Computed values

one H2O molecule on free-standing monolayer h-BN with a divacancy, in its physisorption well / HSE06-D3(BJ) on r2SCAN+rVV10 geometries (remark: the molecule can also react with the sheet) / calculated Γ-point band gap (70-atom sheet supercell) 3.17 eV
one He atom on free-standing monolayer h-BN with a ten-atom hole (two fused rings) whose 8 rim atoms each carry one H, the relaxed defect's two sides differ, and one is called the upper, in its physisorption well on the upper side / HSE06-D3(BJ) on r2SCAN+rVV10 geometries / calculated Γ-point band gap (94-atom sheet supercell) 5.62 eV
free-standing pristine monolayer 1H-MoS2, in a periodic sheet of 81 atoms / HSE06-D3(BJ) on r2SCAN+rVV10 geometries / calculated gap between the filled and empty levels at Γ 2.17 eV
one Ne atom on free-standing monolayer 1H-MoS2 with O in place of one S of the upper face, in its physisorption well on the upper side / HSE06-D3(BJ) on r2SCAN+rVV10 geometries / calculated Γ-point band gap (81-atom sheet supercell) 2.12 eV
single H₂S molecule interacting with a perfect freestanding hexagonal SiO₂ bilayer, in its well within the opening / HSE06-D3(BJ) on r2SCAN+rVV10 geometries / calculated Γ-point band gap (84-atom sheet supercell) 6.17 eV
one Ne atom on free-standing monolayer h-BN with a four-atom hole (one N and its three neighbours) whose 6 rim atoms are replaced by O, in its physisorption well / HSE06-D3(BJ) on r2SCAN+rVV10 geometries / calculated Γ-point band gap (68-atom sheet supercell) 5.85 eV
one C atom on free-standing monolayer 1H-WS2 with one S vacancy in the upper face, where it lands from above / HSE06-D3(BJ) on r2SCAN+rVV10 geometries / calculated Γ-point band gap (80-atom sheet supercell) 1.40 eV
single Ar atom on a freestanding h-BN monolayer with one B vacancy, in its physisorption well / r2SCAN+rVV10 / calculated Γ-point band gap (71-atom sheet supercell) 1.29 eV
one H2 molecule on free-standing monolayer 1H-WSe2 with one Se vacancy in the upper face, dissociated and chemisorbed / HSE06-D3(BJ) on r2SCAN+rVV10 geometries (remark: one such state, which may not be the lowest) / calculated Γ-point band gap (80-atom sheet supercell) 1.54 eV
single He atom on a pristine freestanding hexagonal SiO₂ bilayer, in its physisorption well / HSE06-D3(BJ) on r2SCAN+rVV10 geometries / calculated Γ-point band gap (84-atom sheet supercell) 7.34 eV
free-standing 1H-MoS₂ monolayer with one top-face S monovacancy and a single He atom on the sheet, in its physisorption well on the upper side / HSE06-D3(BJ) on r2SCAN+rVV10 geometries / calculated Γ-point band gap (80-atom sheet supercell) 1.72 eV
one Kr atom on free-standing monolayer h-BN with a ten-atom hole (two fused rings) whose 8 rim atoms each carry one H, the relaxed defect's two sides differ, and one is called the upper, in its physisorption well on the way out below / HSE06-D3(BJ) on r2SCAN+rVV10 geometries / calculated Γ-point band gap (94-atom sheet supercell) 5.63 eV